Calculated properties

crystal	space group	system	theory	remark	surface energy [J/m²]
MgIn2GeN4	I-42m	(102) surface	r²SCAN	-	1.73
Ba2 H6 Mg1(01-11) surface	P-3m1, #164	-	r2SCAN+rVV10	-	0.63
Au5 Tl1(11-20) surface	P6/mmm, #191	-	r²SCAN	-	0.68
Hg1 Te4 Zn3(110) surface	Pmn2_1, #31	-	r²SCAN	-	0.22
Cl2 Sr2 Te1(01-11) surface	P-3m1, #164	-	r²SCAN	-	0.29
Co4 Ge7 Ti4(101) surface	I4/mmm, #139	NSP calculation	r²SCAN	-	1.81
Hg1 Mg2 Se1 Te2(010) surface	Cmc2_1, #36	-	r2SCAN+rVV10	-	0.35
CdS2O3·2H2O(001) surface	P2_1/c, #14	-	r2SCAN+rVV10	-	0.28
Hf1 Mo1 O4(130) surface	Cmmm, #65	-	r²SCAN	-	1.27
MgCr2S4	Fd-3m	(100) surface	r2SCAN+rVV10	-	1.00
N4 Si1 Ti6(130) surface	Cmcm, #63	-	r²SCAN	-	1.56
Ti2S3	C2/m	(010) surface	r²SCAN	-	0.58
Cs1 H3 Mg1(10-11) surface	R-3m, #166	-	r²SCAN	-	0.27
barium antimonate (BaSb2O6)	P-31m, #162	(11-22) face	r²SCAN	-	0.95
Li3PaS4	P2/c	(110) surface	r²SCAN	-	0.44
Fe3 Mn1 Zr2(11-26) surface	R-3m, #166	-	r²SCAN	-	2.41
F7 Gd1 Hf1(001) surface	P2_1, #4	-	r2SCAN+rVV10	-	0.39
Cd3Zn2TeSe4	Imm2	(110) surface	r2SCAN+rVV10	-	0.58
Ag2 Ge1 S4 Sr1(110) surface	Ama2, #40	-	r²SCAN	-	0.37
Ni2TiIn	Fm-3m	(311) surface, no spin	r²SCAN	-	1.98
Br1 Cl1 Te1(100) surface	P2_1/c, #14	-	r2SCAN+rVV10	-	0.15
Na2Mn3O7	P-1	(1-10) surface	r²SCAN	-	0.65
Hf1 S4 Sr2(021) surface	Pbam, #55	-	r2SCAN+rVV10	-	0.66
As2 Rb4 S5(010) surface	Cc, #9	-	r²SCAN	-	0.25
Ga2SiTe	I-42d	(110) surface	r²SCAN	-	0.68
CrP2O7	P21	(012) surface	r²SCAN	may be polar	0.90
cyanuric chloride (C3N3Cl3)	C2/c, #15	(111) face	r2SCAN+D4	-	0.11
chalcopyrite CdSnAs2	I-42d	(211) surface	r2SCAN+rVV10	-	0.72
ruthenium tetraboride (RuB4)	Pmmn, #59	(110) face	r²SCAN	-	1.90
Al1 H6 Li1 Mg1(01-11) surface	P321, #150	-	r²SCAN	-	0.65
Cl2 H1 Rb1(312) surface	I4/mcm, #140	-	r²SCAN	-	0.16
Ru1 Y2(110) surface	I4/mcm, #140	-	r²SCAN	-	1.13